DFT results

crystal; space group; system; functional; remark; result
Ruddlesden-Popper Ba2ZrO4; I4/mmm; In substituting for Zr, 1 in 5; PBEsol; doubtful: the moment doesn't fit the electron count, so bands are partly filled on this k-mesh; "total magnetic moment per cell 0.802 μB; largest single-site spin moment (m_max) 0.084 μB"
Gd2B3C2; Cmmm; -; PBEsol; -; E_form -0.53 eV/atom
monoclinic Mg3Cd2Zn3O8 (magnesium cadmium zinc oxide); Cm, No. 8; substitutional N impurity at the O site (site 4 of 8), 1 in 16; MACE-MPA-0 (machine-learned potential); -; ΔE_sub 5.24 eV
monoclinic Rb2Se5 (rubidium selenide); C2/m, No. 12; (010) slab, 21.2 Å film; revTPSS; -; calculated minimum direct band gap 0.976 eV
tetragonal intermetallic TiNbWAl; P4mm, No. 99; (110) slab, 4.6 Å film; r²SCAN+D3(BJ)-ATM; -; work function φ 4.71 eV
orthorhombic Cu3VS2Se2; Cmm2, No. 35; -; r2SCAN; -; "length of lattice vector a 7.618 angstrom; unit-cell edge length b 7.884 angstrom; c-axis length 5.475 angstrom; mass density 4.682 g/cc; mean nearest-neighbour distance 2.266 angstrom; mean interatomic distance between selenium and its 4 nearest neighbouring atoms 2.395 angstrom"
Pb2STe; R3m; (11-20) surface, 6.4 Å film; MS0; -; EA 3.47 eV
Zr3Au3Cu2; P-62m; (10-10) surface, 17.8 Å film; r2SCAN; -; D(E) averaged from about 0.2 eV below to about 0.2 eV above E_F 0.870 states/eV per atom
Fe5W3B8; C2; -; MACE-MPA-0 (machine-learned potential); -; "G_VRH 136.4 GPa; Young's modulus (Voigt–Reuss–Hill average) 348.5 GPa; frequency of the highest optical mode at Γ in the computed cell 748.8 cm-1; mixing energy relative to WB and FeB in the I41/amd structure 94.16 meV per atom; Voigt-Reuss-Hill Poisson ratio ν_VRH 0.277; longitudinal wave velocity of the polycrystalline aggregate 6.470 km s⁻¹"
Si3GeS8; P1; -; r²SCAN+D3(BJ); -; "mass density 2.465 g/cc; mean nearest-neighbour distance 2.137 angstrom; length of lattice vector a 5.874 angstrom; unit-cell edge length b 6.179 angstrom; c-axis length 7.886 angstrom; mean interatomic distance between silicon and its 4 nearest neighbouring atoms 2.134 angstrom"
Mg2Pb5S4Se3; Cm; P substituting for Se (site 2 of 3), 1 in 9; MACE-MPA-0 (machine-learned potential); -; ΔE_sub 1.69 eV
rhombohedral intermetallic Mg4Au2Sn; R-3m, No. 166; substitutional Pb impurity at the Sn site, 1 in 4; OFR2; doubtful: it includes the strain energy of another functional's geometry; ΔE_sub 0.16 eV